Computed values

r²SCAN+rVV10//rev-vdW-DF2 gives the reaction CH3OH* → CH3* + OH* on Rh(111) precovered with 1.3 acac per nm² (1.57 nm² cell, acac: acetylacetonate) (remark: the same calculation in rev-vdW-DF2 missed its lab check on clean surfaces' barriers; the slab's lower magnetic state isn't used) an activation barrier from the adsorbed reactant of 2.04 eV, a reverse activation barrier from the separately adsorbed products of 2.29 eV and an energy of the transition state relative to the gas-phase reactant of 1.03 eV.